Task: estimate the transition-state theory on rev-vdW-DF2//r²SCAN+rVV10 result for the reaction SiHCl3(g) → SiCl3* + H* (dissociative adsorption) at two top atoms that surface each other across a trough (bare Si and bare Si) on otherwise H-covered Si(110) (1.25 nm² cell) (remark: r2SCAN+rVV10 missed its lab check on barriers).
Answer: log10 of the rate constant of crossing the barrier in s⁻¹ (from the adsorbed state, 800 °C) 12.4

Q: What does transition-state theory on HSE06-D3(BJ)//r²SCAN+rVV10 with a ωB97M-V cluster correction give for the reaction O-MoCl4* + H2O + H2O → O-MoCl3(OH)* + HCl + H2O (co-reactant's ligand exchange; following O-H* + MoCl5 → O-MoCl4* + HCl; the grafted Mo is bonded to one O of the surface) on α-cristobalite SiO2(101) with 4.9 single Si-OH groups per nm² (slab model with a 1.63 nm² lateral cell) (remark: r2SCAN+rVV10 missed its lab check on barriers; the products lie above the transition state; the saddle may be that of another motion)?
A: The log10 of the rate constant of crossing the barrier in s⁻¹ (from an intermediate, 100 °C) is 3.6, the log10 of the rate constant of crossing the barrier in s⁻¹ (from an intermediate, 200 °C) is 5.9, the log10 of the rate constant of crossing the barrier in s⁻¹ (from an intermediate, 300 °C) is 7.5 and the log10 of the rate constant of crossing the barrier in s⁻¹ (from an intermediate, 400 °C) is 8.5.

Q: What does transition-state theory on HSE06-D3(BJ)//r²SCAN+rVV10 give for the reaction Cl* + H* → HCl(g) (recombinative desorption) at neighbouring atoms of two dimers in one row (Ge-Cl and Ge-H) on otherwise clean Ge(001)-2×1 at ε∥ = +1.5% (slab model with a 2.64 nm² lateral cell) (remark: r2SCAN+rVV10 missed its lab check on barriers; the products lie above the transition state)?
A: The log10 of the rate constant of crossing the barrier in s⁻¹ (300 °C) is 0.9, the log10 of the rate constant of crossing the barrier in s⁻¹ (400 °C) is 2.6 and the log10 of the rate constant of crossing the barrier in s⁻¹ (500 °C) is 4.0.

Task: estimate the transition-state theory on ωB97M-V//r²SCAN+rVV10 result for the reaction CH3* + H* → CH4(g) (recombinative desorption) at two neighbouring top atoms (Sc-CH3 and Ga-H) on otherwise hydrogen-covered GaN(0001) surface (0.75 ML H coverage, 1.05 nm² surface cell) (remark: r2SCAN+rVV10 missed its lab check on barriers).
Answer: log10 of the rate constant of crossing the barrier in s⁻¹ (700 °C) 3.8, log10 of the rate constant of crossing the barrier in s⁻¹ (900 °C) 5.4 and log10 of the rate constant of crossing the barrier in s⁻¹ (1100 °C) 6.5

Q: What does transition-state theory on r²SCAN+rVV10 give for the etch step *OH + *OH → *O + H2O(g) (H2O forming from OH and a neighbouring OH; once the site has reacted with 2 HF) on SrTiO3(001) (tetragonal phase, TiO2 termination, no adsorbates) (periodic surface cell, 1.21 nm² in area) (remark: not checked against measurements; the initial surface may have a lower form; the products lie above the transition state)?
A: The log10 of the rate constant of crossing the barrier in s⁻¹ (25 °C) is -1.2, the log10 of the rate constant of crossing the barrier in s⁻¹ (250 °C) is 4.8 and the log10 of the rate constant of crossing the barrier in s⁻¹ (600 °C) is 8.0.

Q: What does transition-state theory on r²SCAN+rVV10 give for the etch step *RuO + *F → RuOF(g) (the Ru is an adatom, and takes F from the terrace) on Ru(0001) with 1.0 F/nm² on the terrace (periodic surface cell, 1.01 nm² in area) (remark: not checked against measurements; a higher saddle may lie on the way; the products lie above the transition state; the saddle may be that of another motion)?
A: The log10 of the rate constant of crossing the barrier in s⁻¹ (25 °C) is 6.3, the log10 of the rate constant of crossing the barrier in s⁻¹ (250 °C) is 9.2 and the log10 of the rate constant of crossing the barrier in s⁻¹ (600 °C) is 10.8.

Task: estimate the transition-state theory on rev-vdW-DF2//r²SCAN+rVV10 result for the reaction AsH3(g) → AsH2* + H* (dissociative adsorption) at the two atoms of one dimer (bare Si and bare Si) on Si0.5Ge0.5 (001) surface, 2×1 reconstruction, no adsorbates (slab model with a 2.46 nm² lateral cell) (remark: r2SCAN+rVV10 missed its lab check on barriers; one random arrangement of the alloy).
Answer: log10 of the rate constant of crossing the barrier in s⁻¹ (from the adsorbed state, 800 °C) 9.5 and log10 of the rate constant of crossing the barrier in s⁻¹ (from the adsorbed state, 1000 °C) 10.0

Task: estimate the transition-state theory on rev-vdW-DF2//r²SCAN+rVV10 result for the reaction N-H* + Sn(NMe2)4 → N-Sn(NMe2)3* + HNMe2 (first ligand exchange) on (0001) surface of β-Si3N4 covered by 6.0 NH2 and 6.0 NH per nm² (slab model with a 1.50 nm² lateral cell) (remark: r2SCAN+rVV10 missed its lab check on barriers; a higher saddle may lie on the way).
Answer: log10 of the rate constant of crossing the barrier in s⁻¹ (from the adsorbed state, 100 °C) 0.0, log10 of the rate constant of crossing the barrier in s⁻¹ (from the adsorbed state, 200 °C) 2.7, log10 of the rate constant of crossing the barrier in s⁻¹ (from the adsorbed state, 300 °C) 4.5 and log10 of the rate constant of crossing the barrier in s⁻¹ (from the adsorbed state, 400 °C) 5.7

Task: estimate the transition-state theory on rev-vdW-DF2//r²SCAN+rVV10 result for the reaction GeH4(g) → GeH3* + H* (dissociative adsorption) at the two atoms of one dimer (bare Si and bare Si) on clean Si(001)-2×1, with one Sn atom in the nearest like top site that isn't bonded to the site (2.36 nm² cell) (remark: r2SCAN+rVV10 missed its lab check on barriers).
Answer: log10 of the rate constant of crossing the barrier in s⁻¹ (from the adsorbed state, 800 °C) 10.5 and log10 of the rate constant of crossing the barrier in s⁻¹ (from the adsorbed state, 1000 °C) 10.7

Task: estimate the transition-state theory on rev-vdW-DF2//r²SCAN+rVV10 result for the reaction Mg(C5H5)2(g) + H* → MgC5H5* + C5H6(g) (exchange with a surface group; the molecule's C atom bonds to the surface group's H atom, and the rest of the molecule stays on the surface) at a surface N atom on AlN(000-1):H (0.75 ML H coverage, 1.00 nm² surface cell) (remark: not checked against measurements; crowded by its periodic images).
Answer: log10 of the rate constant of crossing the barrier in s⁻¹ (from an intermediate, 1100 °C) 7.8, log10 of the rate constant of crossing the barrier in s⁻¹ (from an intermediate, 1350 °C) 8.5 and log10 of the rate constant of crossing the barrier in s⁻¹ (from an intermediate, 1600 °C) 9.1

Q: What does transition-state theory on ωB97M-V//r²SCAN+rVV10 give for the reaction O-H* + (O)2Hf(NEtMe)2* → (O)3Hf(NEtMe)* + HNEtMe (later ligand exchange; following O-H* + Hf(NEtMe)4 → O-Hf(NEtMe)3* + HNEtMe and then O-H* + O-Hf(NEtMe)3* → (O)2Hf(NEtMe)2* + HNEtMe; the grafted Hf is bonded to three O of the surface) on hydroxylated (001) surface of monoclinic HfO2, bearing 7.6 bridging OH groups per square nanometre (slab model with a 1.06 nm² lateral cell) (remark: r2SCAN+rVV10 missed its lab check on barriers; may be largely strain)?
A: The log10 of the rate constant of crossing the barrier in s⁻¹ (100 °C) is 1.3, the log10 of the rate constant of crossing the barrier in s⁻¹ (200 °C) is 3.8, the log10 of the rate constant of crossing the barrier in s⁻¹ (300 °C) is 5.5 and the log10 of the rate constant of crossing the barrier in s⁻¹ (400 °C) is 6.7.

Q: What does transition-state theory on HSE06-D3(BJ)//r²SCAN+rVV10 give for the reaction C2H5* → H* + C2H4(g) (β-hydride elimination; the group's β H atom goes to the C atom that bore the alkyl) at two neighbouring atoms of a step's edge (C-C2H5 and C-H) on otherwise H-terminated 4H-SiC(0001) with bilayer steps (slab model with a 2.62 nm² lateral cell) (remark: not checked against measurements; a lower path may exist)?
A: The log10 of the rate constant of crossing the barrier in s⁻¹ (1100 °C) is 1.8, the log10 of the rate constant of crossing the barrier in s⁻¹ (1350 °C) is 3.8 and the log10 of the rate constant of crossing the barrier in s⁻¹ (1600 °C) is 5.3.